Compound	System	Method	Remark	Result
ZrSSe	sheet, two layers, turned 180°, S over Se	LDA	doubtful	EA 5.7 eV
WSSe	free-standing 2D crystal, two layers, turned 180°, Se over W	LDA+SOC	doubtful	IP 5.8 eV